DFT results

bare RuAl(110), Ru atom (in C12H13Ru; bonded to 7 C, and to 2 Al and Ru of the surface) of reacted (benzene)(1,3-cyclohexadiene)ruthenium (split into C12H13Ru (on Al and Ru) and H (on Ru)), coverage 1.00 per nm²
functional: PBEsol ΔSCF on r2SCAN+rVV10 geometries
remark: its lab check passed, but had no case like this; other products may be lower; less sure for a transition metal in a compound
Ru 3d5/2 binding energy shift relative to the substrate peak: 1.10 eV